Simulation summary

amorphous In-Zn oxide (In:Zn = 5:1), In atom (bonded to 5 O; 3.37 Å from the defect) at an O vacancy holding one H (charge +1; as H on metal; the missing O was bonded to 2 In and 1 Zn; nearest metals Zn at 1.9 Å, In at 2.2 Å, In at 2.5 Å, Zn at 3.2 Å and In at 3.2 Å) | DFT-r2SCAN (remark: not checked against measurements; a learned potential made the glass; without the cell's charged background, about 0.2 eV higher per unit of positive charge; with the core hole its sign may differ) | ΔE_B(In 1s, initial state) with respect to the pristine-film In average 0.38 eV | change in the atom's initial-state In 1s binding energy on introducing the defect 0.08 eV
gas-phase abstraction Cu(P(CH3)3)(acac) + O → Cu(CH3C(O)CHC(CH2)O)(P(CH3)3) + OH, acac: acetylacetonate | ωB97X-D3(BJ) | partial atomic charge (Hirshfeld) on Cu in product 1 0.28 e | length of the newly formed O–H bond in the second product 0.98 Å | Mayer's bond order for the new oxygen-hydrogen bond in the second-listed product 0.99 | Hirshfeld partial charge q(O) in the second product -0.17 e
GaN(10-10), with one NH2 on each top Ga and one H on each top N, recoil ejection of Ga(NH2) from the surface, kick along the outward normal to the group Ga(NH2) as a whole, which has 3 Ga-N bonds to the surface and whose Ga lies 2.47 Å below the highest atom, 0.99 nm² cell at 0 K, one trajectory after a recoil of 12.65 eV | r2SCAN molecular dynamics (remark: may be off, as the trajectory didn't conserve energy well) | m(Ga(NH2)) within the atomic spheres at t = 144.14 fs 0.07 μ_B | m(Ga(NH2)) within the atomic spheres at t = 202.39 fs 0.00 μ_B | m(Ga(NH2)) within the atomic spheres at t = 263.3 fs 0.00 μ_B
rock-salt MgO with 2 Hf for Mg and 2 Mg vacancies in 16 formula units, lowest arrangement found, stress-free, space group C2/m, pseudocubic axes a ≤ b ≤ c | r2SCAN+rVV10 (remark: not checked against measurements) | lattice constant a 4.152 Å | b 4.276 Å | unit cell parameter c 4.276 Å | V per formula unit 18.98 Å3 | max. cell-angle deviation from 90° 0.4 deg
zinc-blende InSb [F-43m], interstitial K | DD-RSH-CAM (remark: a lower state may be missing; this method missed its lab check) | most positive stable charge 1 e | lowest thermodynamically stable charge state 0.00 e
shorted thin-film capacitor of wurtzite-structured Ga0.67Sc0.33N(0001) with Ir-terminated IrAl(001) as top and bottom electrodes, monodomain layer 8 cation planes thick, lower-fraction cation ordered into zigzag chains, abrupt junctions, IrAl (CsCl prototype) strained to be commensurate with the layer | r2SCAN+rVV10 (remark: not checked against measurements) | E_z in the film (+z along the out-of-plane polarization) -1.1 MV/cm
amorphous GaZnO_x (Ga/Zn = 1/5), Ga atom (neighbours O at 1.82, 1.87 and 1.89 Å; H at 1.61 Å; nearest metal Ga at 2.75 Å; 1.61 Å from the defect) at an O vacancy holding one H (charge +1; as H on metal; the missing O was bonded to 1 Ga and 3 Zn; nearest metals Ga at 1.8 Å, Zn at 2.1 Å, Zn at 2.6 Å, Zn at 2.8 Å and Ga at 3.2 Å) | LAK ΔSCF on r2SCAN geometries (remark: not checked against measurements; a learned potential made the glass; without the cell's charged background, about 0.2 eV higher per unit of positive charge) | Ga 2p core-level shift (CLS) from the mean Ga binding energy in the pristine film 0.66 eV
2H-WS2 [P63/mmc], Ta on W's site next to interstitial H, 2H polytype, at the measured lattice, charge 0, atom: Ta with 1 H at 1.91 Å and 6 S at 2.42 to 2.47 Å, part of the defect | HSE06 ΔSCF on r2SCAN geometries (remark: such values missed their lab check, which had only other elements; the frozen core may make Ta's shifts 10 to 20% too large) | Ta 4f core-level binding energy shift relative to substitutional Ta on the W site in charge state -1 0.82 eV
Sn–O bond cleavage in Sn(CH3)(OH)2-OSn(OH)2CH3 (tin-oxo photoresist cluster model) by NH3 in aqueous solution, 3 extra explicit H2O, [etchant] = 1 M, incoming ligand coordinates to the metal first | ωB97M-V/C-PCM//B3LYP-D4 (remark: this method missed its lab check; includes the metal's uptake of water; the metal may hold too few waters; forms with a further bridge, which can be much lower, were left out) | G_rel of the reactant complex (RC) at 25 °C, with the infinitely separated reactants set to zero -27.3 kJ mol⁻¹ | Gibbs free energy of the first transition state (Sn-N bond formation) relative to the separated reactants at 25 °C -8.0 kJ mol⁻¹ | Gibbs free energy of the intermediate (bond intact, new non-water ligand on the metal) relative to the separated reactants at 25 °C -41.0 kJ mol⁻¹ | Gibbs free energy of TS2 (Sn–O bond cleavage) relative to the separated reactants at 25 °C -14.8 kJ mol⁻¹ | Gibbs energy ΔG of the post-reactive complex relative to the reactants at infinite separation (25 °C) -20.4 kJ mol⁻¹
HfO2/SiO2 bilayer on (001)-oriented Si0.75Ge0.25 epitaxially strained to the Si lattice, interstitial H (charge -1; 1.3 Å into the amorphous SiO2 from the Si0.75Ge0.25/SiO2 interface at the channel's lower face; nearest its centre are H at 0.0 Å, Si at 1.5 Å and H at 2.3 Å) in a stack | PBEsol on HSE06 geometries (remark: atoms' shifts narrowly missed their lab check; one small model of the interface; the alloy is an ordered stand-in) | defect-induced Si 2p BE shift without final-state effects (one atom 3.8 Å from the defect center, lower signed value of the 2 site types there) -0.04 eV | defect-induced chemical shift of the silicon 2p binding energy (initial state, one atom, higher-valued of 2 environments at 3.8 Å from the defect centre) 0.02 eV | initial-state O 1s XPS shift produced by the defect at a single atomic site 3.9 Å from its center -0.06 eV
α-quartz SiO2 [P3221], Pb on Si's site, charge -1, spin 1/2, about C1 symmetry, nucleus: O with 2 Si at 1.62 Å, 3.28 Å from the atom with the most spin | r2SCAN on HSE06 geometries (remark: in a test radical the isotropic part was over 25% off the all-electron value) | a_iso(¹⁷O) -10.6 MHz | uniaxial hyperfine constant b of the oxygen-17 nucleus (A∥ = a + 2b) -1.19 MHz
hydrogenated amorphous silicon carbonitride (SiCN:H) with 21% H (modelled as Si46N32C26H28), reaction Si-H + H2 → Si-H + H2 of one molecule with one Si-H bond, at one 1.47 Å bond picked for a low transition state, with the attacked Si bonded to 1 H, 2 N and 1 C, and the leaving H to 1 Si | rev-vdW-DF2 on r2SCAN+rVV10 geometries (remark: the same calculation in r2SCAN+rVV10 missed its lab check on reaction energies; the glass is a bond-switching model; this glass's gap and easiest reactions may be those of defects; an exchange, so it measures only a rearrangement of the glass) | energy change on reaction (starting from the free gas and the empty glass, by-product lost to the gas phase, negative if energetically favoured) 0.00 eV
hydroxylated monoclinic HfO2(001) surface (7.6 bridging OH/nm²), surface Hf atom (bonded to 6 O, and to F of the adsorbate; 1.1 Å below the adsorbate-free surface's top heavy atom) beside intact adsorbed XeF2, θ = 0.95 nm⁻² | PBEsol ΔSCF on r2SCAN+rVV10 geometries (remark: its lab check passed, but had no case like this; its calibration, in a metal, may not carry over; at best metastable, as a reacted form is lower; less sure for a transition metal in a compound) | Hf 4f7/2 core-level binding energy (CLBE, from the surface's pre-adsorption vacuum level, aligned to one measured peak) 21.06 eV
H/Si(100)-(2×1) with one H at each end of every dimer, reaction Si-H* + WCl5 → Si-WCl4* + HCl (ligand exchange on a hydrogen-ended surface), simulation box cross-sectional area: 1.18 nm2 | transition-state theory on HSE06-D3(BJ)//r2SCAN+rVV10 (remark: not checked against measurements) | log10 of the reaction rate per free site (s⁻¹) from the gas phase at 1 Torr and 200 °C 0.8 | log10 of the reaction rate per free site (s⁻¹) from the gas phase at 1 Torr and 300 °C 0.7 | log10 of the reaction rate per free site (s⁻¹) from the gas phase at 1 Torr and 400 °C 0.6 | base-10 logarithm of the forward reaction rate constant (s⁻¹) from the adsorbed complex at 100 °C 0.4 | base-10 logarithm of the forward reaction rate constant (s⁻¹) from the adsorbed complex at 200 °C 3.0 | base-10 logarithm of the forward reaction rate constant (s⁻¹) from the adsorbed complex at 300 °C 4.8
S_O near the a-HfO2/monolayer MoS2 interface, within a-HfO2, 0.9 Å beyond interface 2, first shell of 3 Hf | HSE06+D3(BJ) (remark: one site in one model; a nearby site is lower; a lower state of another sort isn't counted; includes a wider rearrangement of the stack; not converged with the cell's size; this method missed its lab check) | U_eff = E(q+1) + E(q−1) − 2E(q) at q = +3 -1.34 eV | U_eff = E(q+1) + E(q−1) − 2E(q) at q = +2 1.98 eV
α-aluminium oxide, (Y_Al–H_i) defect complex, charge 0, spin 1/2, about C1 symmetry, nucleus: O with 3 Al at 1.87 to 1.94 Å, 1 H at 2.03 Å and 1 Y at 2.29 Å, 2.03 Å from the atom with the most spin | PBEsol on HSE06 geometries (remark: this charge is never the stable one) | a_iso(¹⁷O) -44.5 MHz | uniaxial hyperfine constant b of the oxygen-17 nucleus (A∥ = a + 2b) -12.1 MHz | e²qQ/h for ¹⁷O 2.68 MHz | Voronoi atomic spin population ρ 0.070 electrons
Ag3 Sn1 [Pmmn, No. 59], mode I cleavage on (001), D0a structure, b shortest and a longest axis, split between atomic layers 1.75 Å apart, each fracture surface with an outer layer of Ag and Sn | DFT-r2SCAN | unrelaxed E_sep (opening δ = 1.4 Å) 0.975 J/m2 | unrelaxed E_sep (opening δ = 1.9 Å) 1.178 J/m2 | unrelaxed E_sep (opening δ = 2.6 Å) 1.328 J/m2 | unrelaxed E_sep (opening δ = 3.6 Å) 1.388 J/m2 | decohesion energy for complete rigid separation 1.432 J/m2
B substituting for Si at the coincidence interface of Si-terminated NiSi2(111) with N-terminated TiN(111), one solute atom per 0.88 nm², matched at 7:12 surface cells, rotated by 10.9°, TiN strained by -2.8% and -2.8% | DFT-r2SCAN (remark: not checked against measurements; an idealized interface, with no sites tried inside the TiN; the conductor would break within itself first; the fracture surfaces are metastable) | impurity segregation energy to the cleaved TiN face from substitutional solution in bulk NiSi2 (negative favours segregation) -2.20 eV
zirconium(III) nitride [Fm-3m, No. 225], stretched along [221], otherwise unconstrained | DFT-r2SCAN | lateral strain normal to both the tensile axis and [1-10] at 30% elongation -5.7 % | lateral strain normal to both the tensile axis and [1-10] at 32.5% elongation -6.0 % | lateral strain normal to both the tensile axis and [1-10] at 35% elongation -6.3 % | lateral strain normal to both the tensile axis and [1-10] at 37.5% elongation -6.5 %
monoclinic zirconium oxide, (La_Zr–V_O) defect complex, most stable configuration of each charge state | DFT-HSE06 (remark: not checked against measurements) | acceptor ionization energy (0/-) 4.56 eV | ∂(ε(0/-1) − E_VBM)/∂P 8 meV/GPa | linear pressure coefficient of E_CBM − ε(0/-1) -12 meV/GPa
H2O2* → 2 OH* on Cl-precovered Mo(110) (8.9 Cl/nm²), slab area 1.12 × 10⁻¹⁴ cm² per cell | r2SCAN+rVV10//rev-vdW-DF2 (remark: the same calculation in rev-vdW-DF2 missed its lab check on clean surfaces' barriers; the layer rearranges into a higher form than its reference, and a lower one may exist; the barrier may be too high, as the path starts above the reactants' lowest state; the saddle is mainly another motion than the bond's breaking) | transition-state energy relative to the separately adsorbed products 5.97 eV
ordered AlSb0.5As0.5 [P-4m2, No. 115], Zr_Al defect, atomically ordered alloy | DFT-HSE06 (remark: a further charge may be stable; this method missed its lab check) | most positive stable charge 1 e | lowest thermodynamically stable charge state 0.00 e
gas-phase abstraction Ru(CH3)Cp(CO)2 + O → Ru(CH2)Cp(CO)2 + OH | ωB97M-V//ωB97X-D3(BJ) (remark: this method missed its lab check on activation energies; one step's saddle wasn't found in DFT) | H(TS) − H(separated reactants) at 298 K for triplet step 1 of 2 -6.5 kJ mol⁻¹
(110)-oriented SrZrO3/BaZrO3 perovskite superlattice, 1/1 cation-layer stacking, stress-free | DFT (LDA) (remark: not checked against measurements) | E_form from 0.5 perovskite-type SrZrO3 and 0.5 perovskite-type BaZrO3 56.6 meV per formula unit